DFT results

Crystal; Space group; System; Functional; Remark; m_e* [m_0]
ellisite (Tl₃AsS₃); -; -; PBE; -; 0.42
cubic CsO₄Cl; -; under uniaxial strain of -1% in the [110] direction; PBE; -; 0.57
HfSnTe4; I-4; -; PBEsol; doubtful: the gap is so narrow that the bands may be inverted; 0.62
Sb2SSeI2; Pmn21; -1% biaxial strain in the (001) plane; PBEsol+D3(BJ); doubtful: the k-points may have missed a band edge, or a crossing of bands; 0.31
NaHTeO₄; #14; -; LAK; -; 0.52
InB7N8; Cmm2; at 4 GPa; optB86b-vdW; -; 0.86
LiBiMoO6; Imma; -; r2SCAN; -; 0.99
SnSiC₂; #160; -; r2SCAN; -; 0.31
SnGeSeTe; #31; -; rev-vdW-DF2; doubtful: the gap is so narrow that the bands may be inverted; 0.23
GaAl₂N₃; #21; +2% (100) biaxial strain; r2SCAN; -; 0.27
In2Ga2AlAs5; R3m; -; r2SCAN+D3(BJ)-ATM; -; 0.04
ZnSn₅O₆; #99; -; LDA; -; 0.39
tungsten(IV) telluride; -; nanosheet, uniaxially strained by -3% along a shortest lattice vector; SCAN; -; 0.42
Ba₂SrTi₃O₉; #99; +1.5% (100) biaxial strain, out-of-plane dimension fixed; PBE; -; 0.67
WMoO₆; #4; under uniaxial strain of -1.5% in the [010] direction; PBEsol; doubtful; 0.58
SnSi₂C₃; #119; +2.4% (001) biaxial strain; PBEsol; -; 0.29